A surface Hf atom (bonded to 6 O, and to O of the adsorbate; 3.1 Å below the adsorbate-free surface's top heavy atom; one of 2 alike) beside adsorbed atomic O on amorphous HfO2 with 6.7 OH per nm² (coverage 0.84 per nm²) was studied in HSE06 ΔSCF on r2SCAN+rVV10 geometries (remark: its lab check passed, but had no case like this; one small patch, and a learned potential made the glass; a bond of the surface opens; less sure for a transition metal in a compound), where its ΔE_B(Hf 4f7/2) relative to the substrate line equals 0.27 eV.